Calculations on a sheet of monoclinic PtSnS2Se2 [Pm, No. 6] (1L) with PET-MAD-S 1.6+D3(BJ) (machine-learned potential) yield a ΔE_f of -0.40 eV atom⁻¹.